At the r²SCAN level, Y2PtZn (space group P4/mmm) (on the lattice of Y2NiZn) shows an average nearest-neighbor distance of 2.987 angstrom and a mean distance between the platinum site and the 8 closest atoms of 2.970 angstrom.
According to PBEsol, Y6AgIn5 (space group Cmmm) (+1.6% uniaxial strain along [001], other dimensions held) has a calculated electronic band gap of 0.00 eV.